With rev-vdW-DF2, we obtain for the band of the symmetric C-H stretch of CH3 bonded to Si (one mode per cell) at the reacting site after the step O-H* + SiMe2(NMe2)2 → O-SiMe(NMe2)2* + CH4 on OH-terminated α-cristobalite SiO2(101) with 4.9 single Si-OH groups per nm² (1.6 nm² cell) (remark: not checked against measurements; the product may have lower forms) an infrared intensity (per cell, field normal to the surface) of 1.0 km/mol.
Calculations on the band of the antisymmetric C-H stretch of CH3 bonded to O (the lower in wavenumber of 2 such; 2 modes per cell) at the reacting site after the step Si-H* + Si(nPr)(OMe)3 → Si-Si(nPr)(OMe)2* + MeOH on Si(100)-(2×1), with one H on each dimer atom (1.2 nm² cell) with rev-vdW-DF2 (remark: not checked against measurements; the product may have lower forms) yield an infrared intensity (per cell, field normal to the surface) of 4.9 km/mol.